First-principles data

1. strontium copper titanate (space group No. 204): r²SCAN+U bulk modulus B0 224 GPa
2. ErPt5Al2 (space group No. 139): r²SCAN bulk modulus B0 198 GPa
3. TaW2C (space group No. 129): r²SCAN D_calc 16.99 g/cm3, formation energy with respect to competing phases 59 meV per atom, E_coh 8.16 eV per atom, density of states at the Fermi level 0.48 per eV per atom
4. KMgB3O6 (space group C2221): r²SCAN total magnetic moment per atom 0.00 μB per atom